First-principles data

[a calculation of effective masses (r²SCAN on HSE06's structure, without spin-orbit coupling)] SrPoO3 in R3c: hole effective mass in the lightest direction = 0.34 m_0, effective hole mass mh* along the direction of largest mass = 0.39 m_0, separation ΔE between the top valence band and the next lower band at the hole band edge = 2.11 eV, smallest vertical gap to the next band up among states near the conduction band edge = 0.00 eV, smallest separation ΔE_min to the next band for near-edge hole states = 1.97 eV
[r²SCAN, of the electrons alone] orthorhombic Na₂CuP in Cmcm, No. 63: refr. index = 2.957, n_max − n_min = 1.099
[r²SCAN+rVV10] monoclinic Si₂O₃F₂ in Cc, No. 9: D_calc = 2.49 g/cm^3, cohesive energy (E_coh) = 6.02 eV/atom
[r²SCAN+D4] monoclinic HgCdO₂ in C2/m, No. 12: min. optical phonon freq. = 76 cm⁻¹, maximum zone-center phonon frequency with LO-TO splitting = 690 cm⁻¹, total width of the hyperbolic bands = 224 cm⁻¹, lowest polar transverse optical phonon frequency ωTO = 76 cm⁻¹
[G0W0 with the Bethe-Salpeter equation (from r²SCAN)] tetragonal LiBa₂AgO₄ in I4/mmm, No. 139: G0W0-BSE energy of the first direct exciton = 1.70 eV, binding energy Eb of the lowest singlet exciton (G₀W₀ bands) = 1.15 eV
[r²SCAN+rVV10] La6Ge2I5Br2 in C2/m: D_calc = 5.32 g/cm^3, energy relative to competing phases = 25 meV per atom, cohesive energy (E_coh) = 4.52 eV/atom, density of states at the Fermi level = 0.35 per eV per atom
[r²SCAN+rVV10] GeAs in P63/mmc: total magnetic moment per atom = 0.00 μB per atom
[DFT (r2SCAN)] monoclinic Dy₂Sc₃S₆ in C2/m, No. 12: transport spin polarization (negative if minority spins dominate) = 0.0 %
[optB86b-vdW] tetragonal Sr₃Au₂O₄Cl₂ in I4/mmm, No. 139: enthalpy of formation = -1.91 eV/atom
[DFT (r2SCAN)] orthorhombic LaAuO₃ in Pnma, No. 62: ε∞ = 5.65, minimum optical phonon frequency at q = 0 = 29 cm⁻¹, maximum zone-center phonon frequency with LO-TO splitting = 660 cm⁻¹
[hybrid DFT (HSE06)] BaLaInTe3 in C2/m: enthalpy of formation = -1.50 eV/atom
[DFT-PBE] tetragonal Pd₂HgZn in I4/mmm, No. 139: total magnetic moment per atom = 0.00 μB per atom